First-principles data

| crystal | case | theory | remark | smallest principal value of the zero-frequency dielectric tensor | intermediate principal value of the static permittivity tensor | static relative permittivity εr (maximum principal value) |
|---|---|---|---|---|---|---|
| perovskite SrZrO3 with 1 Bi for Sr and 1 Li for Sr in 8 formula units | lowest arrangement found, stress-free, space group Pm, pseudocubic axes a ≤ b ≤ c, single domain at 0 K and fixed strain | LDA | the same calculation in r2SCAN+rVV10 missed its lab check; the cell is polar, so this may be a frozen ferroelectric's response | 31.3 | 33.6 | 40.9 |
| periodic (111) heterostructure of alternating B1-phase MgO and ZnO layers | layers 2 and 1 cation planes thick, unstressed P-3m1 cell, pseudo-cubic axes ordered a ≤ b ≤ c, one domain at 0 K, strain held fixed | PBEsol | not checked against measurements; r2SCAN+rVV10 misses the rise in permittivity seen in real (Be,Mg)O films | 12.8 | 14.9 | 14.9 |
| rutile TiO2 with 4 interstitial H and 1 Ti vacancy in 16 formula units | most stable of the configurations considered, sp. gr. P1, a ≤ b (ideal rutile axes), single domain at 0 K, cell fixed at its stress-free shape and volume | r²SCAN+rVV10 with PBEsol's Born charges and ε∞ | this method missed its lab check; the rutile cell can't hold a distortion that may lower it; functionals disagree over twofold along one direction; the cell is polar, so this may be a frozen ferroelectric's response; undoped rutile TiO2 comes out much too soft | 139 | 211 | 277 |
| a (100) superlattice of anatase TiO2 and SiO2 | 2 and 1 cation planes in turn, stress-free, space group P1, the ideal anatase cell's axes, single domain at 0 K and fixed strain | PBEsol | the same calculation in r2SCAN+rVV10 missed its lab check | 21.7 | 28.8 | 37.0 |
| TiO2/ZrO2 superlattice (anatase structure, (100) orientation) | 3 and 1 cation planes in turn, stress-free, space group P21/m, the ideal anatase cell's axes, single domain at 0 K and fixed strain | r²SCAN+rVV10 with PBEsol's Born charges and ε∞ | this method missed its lab check | 24.3 | 61.1 | 74.8 |
| rutile-type TiO2–HfO2 superlattice with (101) interfaces | cation planes per layer: 3/1, stress-free, SG P21/c, axes: ideal rutile, single domain, const. strain, T = 0 K | r²SCAN+rVV10 with PBEsol's Born charges and ε∞ | this method missed its lab check; the rutile cell can't hold a distortion that may lower it; functionals disagree on whether it's polar; undoped rutile TiO2 comes out much too soft | 92.4 | 294 | 465 |
| perovskite SrZrO3 supercell of 8 formula units with 1 Zr replaced by Ga and 1 H added interstitially | lowest-energy config. found, stress = 0, SG P1, pseudocubic a ≤ b ≤ c, single domain, 0 K, const. strain | LDA | the same calculation in r2SCAN+rVV10 missed its lab check; the cell is polar, so this may be a frozen ferroelectric's response | 27.0 | 28.4 | 37.8 |
| Al_Ti–V_O co-doped RP Sr5Ti4O13 (2 Al_Ti and 1 V_O in 2 formula units) | lowest-energy arrangement found, stress-free, space group C2, axes of the ideal Ruddlesden-Popper cell with a ≤ b, single domain at 0 K, clamped strain | LDA | the same calculation in r2SCAN+rVV10 missed its lab check | 29.4 | 78.9 | 81.2 |
| rock-salt CaO with 8 Zn for Ca in 16 formula units | one quasi-random cell, stress-free, space group P1, pseudocubic axes a ≤ b ≤ c, single domain at 0 K and fixed strain | r²SCAN+rVV10 with PBEsol's Born charges and ε∞ | this method missed its lab check | 18.7 | 21.1 | 37.7 |
| perovskite SrZrO3 with 2 substitutional Ta_Zr and 1 V_Sr in 8 formula units | lowest-energy config. found, stress = 0, SG P1, pseudocubic a ≤ b ≤ c, single domain, 0 K, const. strain | r²SCAN+rVV10 with PBEsol's Born charges and ε∞ | this method missed its lab check; the cell is polar, so this may be a frozen ferroelectric's response | 36.8 | 42.4 | 45.7 |
| perovskite BaZrO3 with 2 Zr replaced by Sn in a supercell of 8 formula units | one quasi-random cell, stress-free, space group Cmcm, pseudocubic axes a ≤ b ≤ c, single domain at 0 K and fixed strain | LDA | the same calculation in r2SCAN+rVV10 missed its lab check | 33.4 | 36.8 | 40.2 |
| perovskite BaTiO3 with 1 Mg for Ti and 2 Nb for Ti in 8 formula units | lowest arrangement found, stress-free, space group Cm, pseudocubic axes a ≤ b ≤ c, single domain at 0 K and fixed strain | r²SCAN+rVV10 with PBEsol's Born charges and ε∞ | this method missed its lab check; the cell is polar, so this may be a frozen ferroelectric's response | 36.2 | 53.2 | 113 |
| La/Sc co-doped BaTiO3 perovskite (2 La replacing Ba and 2 Sc replacing Ti per 8 f.u.) | 1 SQS, σ = 0, Cm, apc ≤ bpc ≤ cpc, monodomain, 0 K, clamped lattice | PBEsol | the same calculation in r2SCAN+rVV10 missed its lab check; the cell is polar, so this may be a frozen ferroelectric's response | 36.5 | 63.4 | 80.7 |
| perovskite BaTiO3 with 1 La for Ba and 1 K for Ba in 8 formula units | lowest arrangement found, stress-free, space group Cm, pseudocubic axes a ≤ b ≤ c, single domain at 0 K and fixed strain | PBEsol | the same calculation in r2SCAN+rVV10 missed its lab check; functionals disagree over twofold along one direction; the cell is polar, so this may be a frozen ferroelectric's response | 45.6 | 99.4 | 113 |
| perovskite superlattice with SrTiO3 and SrZrO3 layered parallel to the (110) plane | layering 1/3 (cation planes), stress-free, SG P21, pseudocubic frame with a ≤ b, single-domain, 0 K, clamped lattice | r²SCAN+rVV10 with PBEsol's Born charges and ε∞ | not checked against measurements; the cell is polar, so this may be a frozen ferroelectric's response; omits the quantum motion that keeps real SrTiO3 non-polar | 30.7 | 39.1 | 44.5 |
| perovskite SrZrO3 with 4 Sn for Zr in 8 formula units | one quasi-random cell, stress-free, space group P-1, pseudocubic axes a ≤ b ≤ c, single domain at 0 K and fixed strain | LDA | the same calculation in r2SCAN+rVV10 missed its lab check | 20.1 | 22.2 | 23.4 |
| (Zn + F)-doped rutile TiO2 (16-f.u. cell, 1 Ti replaced with Zn, 2 O replaced with F) | lowest-energy arrangement found, stress-free relaxation, SG C2/m, a ≤ b per the ideal rutile cell, single domain at 0 K with strain fixed | LDA | the same calculation in r2SCAN+rVV10 missed its lab check; functionals disagree on whether it's polar; undoped rutile TiO2 comes out much too soft | 135 | 163 | 342 |
| rutile TiO2 with 1 Ti replaced by Gd and 1 by Ta in a supercell of 16 formula units | lowest-energy config. found, zero-stress cell, s.g. Cm, ideal-rutile axes a ≤ b, monodomain, const. strain, 0 K | PBEsol | the same calculation in r2SCAN+rVV10 missed its lab check; the rutile cell can't hold a distortion that may lower it; functionals disagree on how polar it is; the cell is polar, so this may be a frozen ferroelectric's response; undoped rutile TiO2 comes out much too soft | 152 | 206 | 307 |
| perovskite phase of GdScO3 | film orientation: (110), biaxial strain: 0%, space group: P-1, axes: pseudocubic with a ≤ b, single domain, fixed strain, 0 K | LDA | not checked against measurements | 20.9 | 25.2 | 27.5 |
| perovskite BaTiO3 with 1 Al for Ti and 1 Nb for Ti in 8 formula units | lowest arrangement found, stress-free, space group Cm, pseudocubic axes a ≤ b ≤ c, single domain at 0 K and fixed strain | PBEsol | the same calculation in r2SCAN+rVV10 missed its lab check; the cell is polar, so this may be a frozen ferroelectric's response | 44.8 | 80.9 | 89.6 |
| perovskite SrTiO3 with 4 Ba for Sr and 4 Zr for Ti in 8 formula units | one quasi-random cell, stress-free, space group P1, pseudocubic axes a ≤ b ≤ c, single domain at 0 K and fixed strain | PBEsol | the same calculation in r2SCAN+rVV10 missed its lab check; the cell is polar, so this may be a frozen ferroelectric's response; omits the quantum motion that keeps real SrTiO3 non-polar | 57.7 | 67.2 | 80.1 |
| rock-salt-structured ZnO with Zn-site Be substitution (4 in 16 f.u.) | 1 SQS cell, unstressed, sp. gr. P1, apc ≤ bpc ≤ cpc, monodomain, 0 K, const. strain | PBEsol | the same calculation in r2SCAN+rVV10 missed its lab check; the rock-salt cell is probably only metastable; the rock-salt cell is far from its ideal form; functionals give different forms of the rock-salt cell | 14.8 | 15.5 | 20.7 |
| perovskite SrZrO3 with 1 substitutional Zn_Zr and 1 V_O in 8 formula units | lowest-energy config. found, stress = 0, SG P1, pseudocubic a ≤ b ≤ c, single domain, 0 K, const. strain | r²SCAN+rVV10 with PBEsol's Born charges and ε∞ | this method missed its lab check | 25.4 | 29.3 | 33.1 |
| Ruddlesden-Popper Sr4Zr3O10 | (001) film at +2% biaxial strain, space group P21/c, the ideal Ruddlesden-Popper cell's axes a ≤ b, single domain at 0 K and fixed strain | LDA | not checked against measurements; the Ruddlesden-Popper cell can't hold tilts that may lower it | 19.1 | 32.8 | 46.9 |